Calculated properties

crystal & space group & system & functional & result \\
\hline
Sc3Rh4Cu(10-11) surface & R-3m & outermost layer Cu, subsurface Rh and, on the other side, outermost layer Rh, subsurface Sc, Rh, Sc, Rh and Sc & r2SCAN & surface energy averaged over both terminations 2.03 J m-2; half the trace of the mean surface stress tensor (tensile positive) 1.3 N/m \\
titanium(III) sulfide(11-23) surface & R-3 & outermost layer Ti, subsurface 3 S and, on the other side, outermost layer 3 S, subsurface 3 Ti & r2SCAN & surface energy averaged over both terminations 0.60 J m-2; half the trace of the mean surface stress tensor (tensile positive) 0.3 N/m \\
Ag2CdSiTeS3(110) surface & Cm & outermost layer half a plane of Cd, subsurface Te and, on the other side, outermost layer half a plane of Cd, subsurface S & r2SCAN & surface energy averaged over both terminations 0.36 J m-2; half the trace of the mean surface stress tensor (tensile positive) 0.3 N/m \\
C36 HfZn2 & P63/mmc & (10-11) surface, ending in Zn over HfZn2 and, on the other side, ending in Hf over Hf and Zn & r2SCAN & surface energy averaged over both terminations 1.77 J m-2; half the trace of the mean surface stress tensor (tensile positive) 1.5 N/m \\
Sr2GaSbO6(100) surface & Fm-3m & outermost layer GaSbO4, subsurface Sr2O2 and, on the other side, outermost layer Sr2O2, subsurface GaSbO4 & r2SCAN & surface energy averaged over both terminations 1.32 J m-2; ESS − EV (filled surface states) 0.35 eV; lowest empty surface level below the bottom of the conduction band 0.91 eV; half the trace of the mean surface stress tensor (tensile positive) 2.1 N/m \\
La2ZnGa10(001) surface & I4/mmm & outermost layer half a plane of La, subsurface Ga & r2SCAN & surface energy averaged over both terminations 0.98 J m-2; half the trace of the mean surface stress tensor (tensile positive) 2.0 N/m \\
La3BiO7(110) surface & Cmcm & outermost layer half a plane of O, subsurface 2 O and La and, on the other side, outermost layer half a plane of O, subsurface 3 O & r2SCAN & surface energy averaged over both terminations 0.98 J m-2; ESS − EV (filled surface states) 0.29 eV; lowest empty surface level below the bottom of the conduction band 0.95 eV; half the trace of the mean surface stress tensor (tensile positive) 1.7 N/m \\
Y3MgRuIr2Zn2 & Amm2 & (011) surface, ending in half a plane of Mg over YRuZn and, on the other side, ending in half a plane of Mg over Ir & r2SCAN & surface energy averaged over both terminations 1.40 J m-2; half the trace of the mean surface stress tensor (tensile positive) 1.2 N/m \\
SrZn4Ge3(100) surface & P4/mmm & outermost layer SrZn2Ge, subsurface Zn2Ge2 and, on the other side, outermost layer Zn2Ge2, subsurface SrZn2Ge & r2SCAN & surface energy averaged over both terminations 0.81 J m-2; half the trace of the mean surface stress tensor (tensile positive) 1.5 N/m \\
Mg2Ir5AlB2 & P4/mbm & (100) surface, ending in B over Ir and, on the other side, ending in Mg over Ir & r2SCAN & surface energy averaged over both terminations 2.36 J m-2; half the trace of the mean surface stress tensor (tensile positive) 1.5 N/m \\
PdGa5(101) surface & I4/mcm & outermost layer Ga, subsurface Pd and, on the other side, outermost layer 3 Ga, subsurface Ga & r2SCAN & surface energy averaged over both terminations 0.82 J m-2; half the trace of the mean surface stress tensor (tensile positive) 0.6 N/m \\
Ca6Ag16N & Im-3m & (211) surface, ending in 2 Ag over Ca2Ag2 and, on the other side, ending in Ag over 2 Ca & r2SCAN & surface energy averaged over both terminations 0.90 J m-2; half the trace of the mean surface stress tensor (tensile positive) 0.6 N/m \\
Ir4Ge5(104) surface & P-4c2 & outermost layer Ge, subsurface Ge and Ge and, on the other side, outermost layer Ge, subsurface 2 Ge & r2SCAN & surface energy averaged over both terminations 1.51 J m-2; half the trace of the mean surface stress tensor (tensile positive) 0.7 N/m \\
W2RhIr5(100) surface & Amm2 & outermost layer WIr3, subsurface WRhIr2 and, on the other side, outermost layer WRhIr2, subsurface WIr3 & r2SCAN & surface energy averaged over both terminations 2.76 J m-2; half the trace of the mean surface stress tensor (tensile positive) 4.7 N/m \\
Ru2MnSn(100) surface & Fm-3m & outermost layer MnSn, subsurface 2 Ru and, on the other side, outermost layer 2 Ru, subsurface MnSn & r2SCAN & surface energy averaged over both terminations 2.47 J m-2; half the trace of the mean surface stress tensor (tensile positive) 1.3 N/m \\
AgGaTeS(101) surface & I2_12_12_1 & outermost layer Te, subsurface Ga and, on the other side, outermost layer Ag, subsurface S & r2SCAN+rVV10 & surface energy averaged over both terminations 0.49 J m-2; half the trace of the mean surface stress tensor (tensile positive) 0.1 N/m \\